Calculated properties

Calculations on a sheet of WS2 with PBE yield an electron affinity of 3.9 eV.
With AM05, we obtain for a two-dimensional (2D) nanosheet of mercury tungsten oxide Hg2WO4 an electron affinity of 3.9 eV.